First-principles data

marcasite-type RuSb2 (Pnnm), (101) surface by RPBE → DFT-RPBE adsorption energy Ead of molecularly adsorbed H2 -0.40 eV